amorphous SiO₂ with 4.1 OH per 100 Å² of surface, reaction Ru(acac)2(CO)2 → Ru(acac)2(CO)* + CO (Ru(acac)2(CO)2 = bis(acetylacetonato)dicarbonylruthenium) at a full inhibitor layer of bis(dimethylamino)dimethylsilane (bound by SiMe2(NMe2)2 + H* → SiC4H12N* + C2H7N; 2.1 per nm²), 1.45 nm² cell, gas at 10 Pa / transition-state theory on rev-vdW-DF2//r2SCAN+rVV10 (remark: not checked against measurements; one patch of a glass that a learned potential made; the slab has a lower form; with estimated vibrations) / log10(k/s⁻¹) from the adsorbed state at 250 °C -12.6